DFT results

Q: What does r²SCAN+rVV10 give for perovskite BaTiO3 with 3 Hf for Ti in 8 formula units (one quasi-random cell, stress-free, space group Cm) (remark: not checked against measurements)?
A: The oxygen character of the valence-band-edge states is 0.99, the fractional contribution of titanium to the conduction band edge is 0.82, the fractional contribution of hafnium to the conduction band edge is 0.09 and the fractional contribution of oxygen to the conduction band edge is 0.08.

Q: What does DFT (r2SCAN) give for a Si-on-C antisite defect in 4H-CSi (C_k site, net magnetic moment 1 μB when the charge is +1 and 0 μB when it is 0) (remark: such values missed their lab check)?
A: The structural relaxation energy of the q = +1 state from the atomic positions of the q = 0 state is 0.19 eV, the Huang-Rhys parameter for charge state +1, from the relaxed geometry of charge state 0 is 2.5, the effective phonon frequency ħΩ for charge state +1 in the +1/0 configuration coordinate diagram is 59 meV, the structural relaxation energy of the q = 0 state from the atomic positions of the q = +1 state is 0.27 eV, the Huang-Rhys parameter for charge state 0, from the relaxed geometry of charge state +1 is 3.3 and the effective phonon frequency ħΩ for charge state 0 in the +1/0 configuration coordinate diagram is 71 meV.

Task: estimate the harmonic transition-state theory on RPBE//rev-vdW-DF2 result for the reaction Ru(CH2CHCHCH2)(PhEt)* → Ru(CH2CHCHCH)(PhEt)* + H* on Ru(0001) precovered with 7.5 NH per nm² (1.59 nm² cell, PhEt: ethylbenzene) (remark: may be too fast, as any rise to the separated fragments isn't counted; the reactant is unbound in this method, so this means little).
Answer: log10 of the forward rate coefficient in s⁻¹ at 200 °C 9.9, log10 of the forward rate coefficient in s⁻¹ at 300 °C 10.5 and log10 of the forward rate coefficient in s⁻¹ at 400 °C 11.0

Task: estimate the r²SCAN ΔSCF on r²SCAN+rVV10 geometries result for a Cl atom (bonded to 3 Cu of the surface; one of 2 alike) of reacted Cl2 (split into 2 × Cl (on Cu)) on bare (111)-oriented copper surface (coverage 1.14 × 10¹⁴ cm⁻²) (remark: other products may be lower).
Answer: binding energy Eb of the chlorine 2p3/2 level with respect to the Fermi energy after calibration to one experimental line 198.29 eV

Task: estimate the PW6B95-D3(BJ)//ωB97X-D3(BJ) result for the gas-phase ligand exchange NiCl2 + Si2H6 → NiHCl + SiH3SiH2Cl (remark: not checked against measurements).
Answer: ΔHr(T = 298 K) 63.3 kJ mol⁻¹

Q: What does HSE06 on r²SCAN geometries give for N-substituted 4H-SiC (P63mc, 2.08% of C atoms replaced, dopant density 1.0×10²¹ cm⁻³) (ordered array of neutral impurities on quasi-cubic (k) sites, 4 nearest-neighbor Si, pure host's r2SCAN lattice, local symmetry 3m, spin-orbit coupling neglected) (remark: this method missed its lab check; another form is close in energy, and other methods may prefer it)?
A: The m*_opt ∥ c (undoped host, rigid bands, same n) is 0.616 m_0 and the optical effective mass perpendicular to the c axis (undoped host, rigid bands, same electron concentration) is 0.364 m_0.

Q: What does r²SCAN ΔSCF on r²SCAN+rVV10 geometries give for an S atom (bonded to 4 W of the surface) of reacted H2S (split into S (on W) and 2 × H (on W)) on bare (110)-oriented tungsten surface (coverage 0.88 × 10¹⁴ cm⁻²) (remark: not checked against measurements; other products may be lower)?
A: The sulfur 2p3/2 core-electron binding energy shift (ΔCEBE) from S bonded to 2 H in gaseous H2S, after addition of the work function of the surface without adsorbate is -3.43 eV, the initial-state contribution to ΔCEBE(S 2p3/2) w.r.t. S bonded to 2 H in an isolated H2S molecule, with the work function φ of the adsorbate-free slab added is 0.98 eV and the screening contribution to the S 2p3/2 binding energy shift with respect to S bound to 2 H in gaseous H2S, with the work function of the adsorbate-free surface added is -4.41 eV.

Task: estimate the DFT (r2SCAN) result for an Zn atom dissolved interstitially in amorphous Al3O3N (charge state 0, averaged over the lowest-energy site in each cell) (remark: not checked against measurements; a learned potential made the glass).
Answer: insertion energy relative to bulk Zn 2.12 eV and solution energy referenced to the isolated Zn atom 0.65 eV

Task: estimate the r²SCAN+rVV10 with PBEsol's Born charges and ε∞ result for Ruddlesden-Popper-type Sr2TiO4 in which Sr is partly replaced by La and Na (2 and 2, respectively, per 4 formula units) (lowest arrangement found, stress-free, space group Cmm2, the ideal Ruddlesden-Popper cell's axes a ≤ b, single domain at 0 K and fixed strain) (remark: this method missed its lab check; the cell is polar, so this may be a frozen ferroelectric's response).
Answer: secant permittivity along a between ±1 MV/cm 49.4, dielectric polarisation induced along a by a 1 MV cm⁻¹ field 4.29 μC/cm2 and Wst (1 MV/cm, E ∥ a) 2.13 J/cm³

Task: estimate the DFT (PBEsol) result for a free-standing 1.74 nm diameter [100] nanowire of CoAl [Pm-3m] (60 atoms per repeat, as Al30Co30) (remark: not checked against measurements).
Answer: energy per atom relative to the bulk crystal at 0 K 0.446 eV atom⁻¹ and excess energy per unit nominal surface area at 0 K 2.77 J m⁻²

Q: What does DFT (r2SCAN) give for interstitial C diffusion in c-BN (path: the lowest for long-range travel, charge 0) (remark: a rival form or path lies close; not checked against measurements)?
A: The pressure derivative of the migration barrier, dE_m/dP is -0.1 Å3, the lowest slope of migration energy vs. tensile biaxial strain in the (001) plane among hop orientations is -114 meV/%, the maximum ∂Em/∂ε_biax over orientations, (001) plane, tensile strain positive is 181 meV/%, the lowest (signed) strain coefficient of the migration energy among orientations, under uniaxial tension along [110] is -168 meV/% and the highest change in migration barrier per unit tensile strain over all orientations, uniaxial stress along [110] is 120 meV/%.

Task: estimate the hybrid DFT (HSE06) result for O_i point defect near the interface of a-Al2O3 on a-InGa3Zn2O8 (6.4 Å into the amorphous InGa3Zn2O8 from interface 2, bonded to 1 O at charge +2, bonded to 1 Ga + 2 In + 1 Zn at charge -2) (remark: one site in one model; the defect moves or rebonds away from this site).
Answer: net spin polarization N↑ − N↓ in charge state 0 0.00 μB, nearest-neighbour distance of the O atom (O–Ga), q = 0 1.889 Å and partial charge of the oxygen atom from intrinsic atomic orbitals, charge state 0 -0.92 e

Task: estimate the rev-vdW-DF2 result for an ordered monolayer of C6H6O (R-OH → RO* + H*, R = phenyl, H* on a surface anion) on bare α-Al2O3(0001) (3.41 molecules per nm², 2 per cell) (remark: this kind of calculation missed its lab check).
Answer: monolayer height, measured from the uncoated surface's highest atom to the molecules' highest atom with H omitted 4.5 Å

Q: What does B2GP-PLYP-D3(BJ)//ωB97X-D3(BJ) give for gaseous SiHEt (name: ethylhydridosilicon)?
A: The adiabatic electron affinity EA_ad is 0.78 eV.

Q: What does a collision-limit estimate on ωB97M(2)//PBE0-D3(BJ) give for the gas-phase reaction Ru(CO)4(py) → Ru(CO)4 + pyridine (py: pyridine) (remark: not checked against measurements)?
A: The log₁₀ of the upper-bound high-pressure-limit rate coefficient in s⁻¹ at 200 °C is 5.7, the log₁₀ of the upper-bound high-pressure-limit rate coefficient in s⁻¹ at 300 °C is 7.9 and the log₁₀ of the upper-bound high-pressure-limit rate coefficient in s⁻¹ at 400 °C is 9.5.

Task: estimate the ωB97M-V//r²SCAN+rVV10 result for bis(ethylcyclopentadienyl)ruthenium adsorbed on a full inhibitor layer of butanoic acid (bound by nPrCOOH + NH2* → C4H7O2* + NH3; 4.3 per nm²), less one molecule per cell, on amorphous Si3N4 with 4.3 NH2 and 4.3 NH per nm² (1.16 nm² cell) (remark: not checked against measurements; one patch of a glass that a learned potential made; the slab has a lower form).
Answer: molecular E_ads, negative for exothermic adsorption -0.93 eV